r²SCAN run on LaPd2Ge (Pnma), (100) surface, La termination above Ge finished: half the trace of the surface stress tensor (tensile positive) = 1.6 N/m
r²SCAN run on CaBi3O6 (R-3), (12-32) surface, ending in Bi over Bi and O finished: half the trace of the surface stress tensor (tensile positive) = -0.1 N/m
r²SCAN run on Ti5Te4 (I4/m), (100) surface, ending in Te over Ti finished: half the trace of the surface stress tensor (tensile positive) = -0.5 N/m
r²SCAN run on Bi2(SeO3)2(SeO4) (C2/c), (110) surface, O termination above half a plane of O and Se finished: half the trace of the surface stress tensor (tensile positive) = -0.8 N/m